Simulation summary

crystal & space group & system & method & net magnetization [μB per atom] \\
\hline
CoPd$_3$Zr$_2$Si$_4$ & C222, no. 21 & - & r²SCAN & 0.14 \\
NiGeO3 & R-3 & (0001) surface, 13.6 Å film & vdW-DF-cx & 0.40 \\
Co$_2$CuSrF$_8$(010) surface & Cmmm, no. 65 & film 3.6 angstroms in thickness & r2SCAN+rVV10 & 0.58 \\
Cr4ZnC2P & P-6m2 & (11-20) surface, 4.3 Å film & LDA & 0.27 \\
Nb2Ru & - & (001) film, about 10 Å thick, with V for the outermost Nb & PBEsol & 0.74 \\
SrRh$_2$Zn & - & thin (11$\bar{2}$0)-oriented layer, about 11 Å thick (on the ordered crystal's own axes), with Co for the outermost Rh & r²SCAN & 0.39 \\
ScVO$_3$ & R$\bar{3}$, no. 148 & (11$\bar{2}$0) surface, 10.3 Å film & HISS & 0.40 \\
InZnVF6 & P312 & (11-20) surface, 10.7 Å film & HSE06 & 0.22 \\